We ran r²SCAN on tetragonal InIr$_{4}$Ti$_{3}$ [P4/mmm, tetragonal] and found that its mean Bader charge (Ti) is 1.57 e, its mean Bader charge (Ir) is -1.33 e and its mean Bader charge (In) is 0.61 e. We ran r²SCAN on MnTlTeO6 [P312] and found that its mean Bader charge (Tl) is 1.35 e, its mean Bader charge (Mn) is 1.97 e, its mean Bader charge (Te) is 3.37 e and its mean Bader charge (O) is -1.12 e. When Th2CuSi3 [P-6m2] is calculated with r²SCAN, the mean Bader charge (Th) is 1.68 e, the mean Bader charge (Cu) is -0.69 e and the mean Bader charge (Si) is -0.89 e. When monoclinic TlLiNaCl$_{3}$ [P2$_{1}$/m, monoclinic] is calculated with r2SCAN+rVV10, the mean Bader charge (Na) is 0.88 e, the mean Bader charge (Li) is 0.89 e, the mean Bader charge (Tl) is 0.75 e and the mean Bader charge (Cl) is -0.84 e. We ran r²SCAN on orthorhombic CaSrBa$_{2}$ [Cmmm, orthorhombic] and found that its mean Bader charge (Ba) is 0.36 e, its mean Bader charge (Sr) is -0.25 e and its mean Bader charge (Ca) is -0.47 e. When monoclinic Ba$_{3}$AsI$_{2}$ [C2/m, monoclinic] is calculated with r2SCAN+rVV10, the mean Bader charge (Ba) is 1.27 e, the mean Bader charge (As) is -1.97 e and the mean Bader charge (I) is -0.92 e. We ran r2SCAN+rVV10 on BaMgGeS4 [P21/m] and found that its mean Bader charge (Ba) is 1.54 e, its mean Bader charge (Mg) is 1.70 e, its mean Bader charge (Ge) is 1.41 e and its mean Bader charge (S) is -1.16 e. We ran r2SCAN+U on orthorhombic Na$_{2}$CuO$_{4}$H$_{4}$ [Pna2$_{1}$, orthorhombic] and found that its mean Bader charge (Na) is 0.88 e, its mean Bader charge (Cu) is 1.17 e, its mean Bader charge (O) is -1.27 e and its mean Bader charge (H) is 0.54 e.